crystal, symmetry, system, method, remark, result
magnesium oxide, "Fm-3m, no. 225", "Re incorporated on the Mg sublattice, total magnetization (μB): 2 for q = +3, 3 for q = +2", HISS, such values missed their lab check, emission width at 0 K (electron capture at charge +3) 0.78 eV
monoclinic hafnium oxide, -, "Cu–Sc defect pair (Cu(i)–Sc(Hf)), total magnetization (μB): 1 for q = +1, 0 for q = 0", DD-r²SCAN, such values missed their lab check, emission width at 0 K (electron capture at charge +1) 0.46 eV
sapphire (alumina), -, "vacancy–Ga defect pair (v(O)–Ga(Al)), net spin moment: 0 μB for charge +2, 1 μB for charge +1, metastable defect configuration for charge +2", HSE, one charge is never the lowest (negative U); such values missed their lab check, emission width at 0 K (electron capture at charge +2) 0.68 eV; emission width at 0 K (hole capture at charge +1) 0.68 eV
diamond cubic silicon, "Fd-3m, no. 227", "Pt–Al defect pair (Pt(Si)–Al(Si)), total magnetization (μB): 1 for q = 0, 0 for q = -1", HSE, the spin is unsure; such values missed their lab check, emission width at 0 K (electron capture at charge 0) 0.12 eV; emission width at 0 K (hole capture at charge -1) 0.10 eV
zinc-blende gallium arsenide, -, "vacancy–Be defect pair (v(Ga)–Be(Ga)), net spin moment: 0 μB for charge 0, 1 μB for charge -1, metastable defect configuration for charge -1", HISS, the same atoms are lower as another defect; the spin is unsure; may be a broken-symmetry spin state; such values missed their lab check, emission width at 0 K (electron capture at charge 0) 0.16 eV; emission width at 0 K (hole capture at charge -1) 0.12 eV
wurtzite ZnO, P63mc, "Re on Zn's site, net spin 1 μB at charge +4 and 2 μB at charge +3", HISS, an unsure charge correction; such values missed their lab check, emission width at 0 K (electron capture at charge +4) 0.48 eV
ordered Hf0.5Zr0.5O2, "Pc, no. 7", "vacancy–Y defect pair (v(O)–Y(Zr)), O position, neighbour shell 1 Hf + 2 Zr averaging 2.11 Å, spin moment 0 μB at q = +1, 1 μB at q = 0", HSE, the host also self-traps holes; such values missed their lab check, emission width at 0 K (hole capture at charge 0) 0.51 eV
β-Si3N4, P63/m, "interstitial O next to interstitial O, net spin 0 μB at charge 0 and 1 μB at charge -1, in a metastable form at charge 0", DD-r²SCAN, such values missed their lab check, emission width at 0 K (electron capture at charge 0) 0.61 eV; emission width at 0 K (hole capture at charge -1) 0.61 eV
wurtzite aluminum nitride, -, "vacancy–Ge defect pair (v(N)–Ge(Al)), total magnetization (μB): 1 for q = +1, 0 for q = 0", HISS, such values missed their lab check, emission width at 0 K (electron capture at charge +1) 0.53 eV; emission width at 0 K (hole capture at charge 0) 0.53 eV
4H-silicon carbide, -, "F–Si defect pair (F(i)–Si(C)), quasi-cubic (k) C site, total magnetic moment 1 μB for q = +2 and 0 μB for q = +1, metastable configuration for q = +1", r²SCAN, one charge is never the lowest (negative U); one charge would lose its carrier to a band; such values missed their lab check, emission width at 0 K (electron capture at charge +2) 0.47 eV
zinc-blende gallium phosphide, "F-43m, no. 216", "Ir incorporated on the Ga sublattice, total magnetization (μB): 3 for q = -1, 2 for q = -2", HSE, the spin is unsure; such values missed their lab check, emission width at 0 K (electron capture at charge -1) 0.14 eV; emission width at 0 K (hole capture at charge -2) 0.15 eV
rutile tin dioxide, "P42/mnm, no. 136", "Re incorporated on the Sn sublattice, total magnetization (μB): 0 for q = +3, 1 for q = +2", r²SCAN, one charge would lose its carrier to a band; such values missed their lab check, emission width at 0 K (electron capture at charge +3) 0.47 eV
carbon, "Fd-3m, no. 227", "substitutional Pd dopant, total magnetization (μB): 3 for q = -1, 2 for q = -2", DD-r²SCAN, such values missed their lab check, emission width at 0 K (hole capture at charge -2) 0.18 eV
beta-gallium oxide, -, "O interstitial, net spin moment: 1 μB for charge -1, 0 μB for charge -2, metastable defect configuration for charge -2", HISS, one charge is never the lowest (negative U); one vibration describes it poorly; the host also self-traps holes; such values missed their lab check, emission width at 0 K (hole capture at charge -2) 0.51 eV
tetragonal germanium dioxide, -, "Hg incorporated on the Ge sublattice, total magnetization (μB): 2 for q = 0, 1 for q = -1", HSE, such values missed their lab check, emission width at 0 K (electron capture at charge 0) 0.60 eV; emission width at 0 K (hole capture at charge -1) 0.56 eV
2H-tungsten diselenide, -, "missing W atom, net spin moment: 2 μB for charge 0, 3 μB for charge -1, metastable defect configuration for charge 0", HSE, the spin is unsure; such values missed their lab check, emission width at 0 K (hole capture at charge -1) 0.05 eV
hexagonal lanthanum oxide, "P-3m1, no. 164", "C incorporated on the O sublattice, net spin moment: 1 μB for charge +1, 2 μB for charge 0, metastable defect configuration for charge +1", r²SCAN, one charge is never the lowest (negative U); a lower electronic state was found; such values missed their lab check, emission width at 0 K (electron capture at charge +1) 0.41 eV